DFT results

single Mo adatom on Co(0001) with 0.25 ML Ru substituted into the top layer by RPBE (remark: not checked against measurements; the added element's arrangement is assumed) => Ed (hopping, easiest direction) 0.344 eV